ScTi3N4 (space group Pm-3m), neutral Ti vacancy (VTi), 32-atom cell, from the pure elements
functional: PBE
formation enthalpy: 3.62 eV

GeSb2Se2Te2 (space group R3m), neutral Sb vacancy (VSb) (next to 6 Se), 28-atom cell, from the pure elements
functional: r2SCAN
remark: doubtful: it includes the strain energy of another functional's geometry
formation enthalpy: 1.02 eV

Cd5ZnS3Se3 (space group P3m1), neutral S vacancy (VS) (site 1 of 3), 48-atom cell, from the pure elements
functional: r²SCAN+D4
formation enthalpy: 3.12 eV

ZrSSe (space group P3m1), neutral F interstitial, 27-atom cell, from the pure elements
functional: LDA
remark: doubtful: it includes the strain energy of another functional's geometry
formation enthalpy: -2.39 eV